DFT results

Compound  Symmetry  Case  lab value  Method  Result
ZnP2S4  Cc  -  -  DFT (r2SCAN)  D_calc 2.66 g/cm^3; energy relative to competing phases 83 meV per atom; crystal binding energy relative to isolated atoms 3.22 eV per atom
Cs2ZrI6  Fm-3m  -  -  r²SCAN+rVV10  average volume per atom 43.4 Å^3/atom
AcNiSn2  Cmcm  -  -  PBEsol with the coupling to phonons  γ 6.47 mJ/(mol K²)
BaMgBi2  I4/mmm  -  -  r²SCAN+rVV10, from the optical spectrum  ωp,intra 3.32 eV
BaAcTe2  R-3m  -  -  r²SCAN+rVV10  computed band gap 0.00 eV
NaCl-type TbN  -  -  density = 9.566 g/cm³ (X-ray)  DFT (r2SCAN)  D_calc 9.59 g/cm^3; energy relative to competing phases -324 meV per atom
Sb2TeSe2  P3m1  -  -  HSE06 with spin-orbit coupling  Rashba parameter at the valence band maximum (HSE06) 1.31 eV Å; overall uniaxial spin fraction at the conduction band minimum in HSE06 50 %; Eg^dir − Eg (HSE06+SOC) 0.00 eV; HSE06 overall share of valence-band-edge spins along a single axis 50 %; valley splitting energy at the top of the valence band with the HSE06 hybrid functional 0.000 meV
Pt2In3  P-3m1  -  -  DFT (PBEsol)  e-ph-limited resistivity at 300 K, minimised over current direction 8.38 micro-ohm cm; ρ_max/ρ_min over crystal directions 1.84; ρph(77 K) from Ziman's resistivity formula 2.07 micro-ohm cm; temperature coefficient of resistivity (TCR) due to electron-phonon scattering at 300 K 0.34 % per K; electron mean free time in the Drude model at 300 K 17.9 fs; unscreened plasma energy ħω_p calculated with the PBEsol functional 5.25 eV
NiSi3P4  P-43m  -  -  DFT (r2SCAN)  magnetic moment per atom 0.00 μ_B/atom
LuBr2  P-3m1  -  -  r²SCAN+rVV10, for the best-conducting or the mean polarisation  interband onset energy (interband ε₂ = 1, best-conducting or average polarisation) 0.83 eV; energy of the first plasmon for the polarisation of highest conductivity or averaged over polarisations 2.33 eV
chalcopyrite CaGeN2  -  -  -  r²SCAN+rVV10  magnetic moment per atom 0.00 μ_B/atom
SrPtN  P42/mmc  -  -  DFT (r2SCAN)  average volume per atom 18.8 Å^3/atom
CaPtGe  Pnma  element: Ge  -  a learned potential, harmonic, on a structure that the potential relaxed and DFT didn't  minimum optical mode frequency at Γ from a machine-learning force field (MLFF, imaginary modes negative) 61 cm-1; MLIP highest zone-center phonon frequency without the non-analytical correction 245 cm-1; lowest phonon frequency at cell-doubling wavevectors from a machine-learning potential (negative if imaginary) 43 cm-1; largest imaginary phonon frequency from a machine-learning potential (given as negative, 0 if none) 0 cm-1; maximum phonon frequency (machine-learning potential) 249 cm-1; average phonon frequency from a machine-learning interatomic potential 148 cm-1
BiAlSeCl4  I-4  -  -  r²SCAN+rVV10  computed band gap 2.95 eV
In5Sb  Cmmm  -  -  r²SCAN+rVV10  computed band gap 0.00 eV
Rh6TlAs4  P-6m2  -  -  DFT (r2SCAN)  magnetic moment per atom 0.00 μ_B/atom